DFT results

Task: estimate the DFT (PBEsol) result for AlBaHSi (P3m1).
Answer: shear modulus (Hill average) 41.23 GPa, Young's modulus (Hill average) 98.43 GPa, elastic constant C11 136.0 GPa, elastic constant C12 33.41 GPa, elastic constant C13 27.52 GPa and elastic constant C33 64.64 GPa

Q: What does DFT (r2SCAN) give for GeRuSi (P4/nmm)?
A: The resistivity times mean free path, ρλ (in the basal plane) is 26.62 10⁻¹⁶ Ω m², the resistivity times mean free path, ρλ (along c) is 21.61 10⁻¹⁶ Ω m², the Poisson's ratio (Hill average) is 0.269, the longitudinal speed of sound in a polycrystal is 6.205 km/s, the transverse speed of sound in a polycrystal is 3.490 km/s and the elastic Debye temperature is 467.4 K.